DFT results

formula & system & functional & remark & ionisation energy [eV] \\
\hline
InAl5TeSe3S2 & free-standing 2D crystal & HSE06@PBE & doubtful & 5.92 \\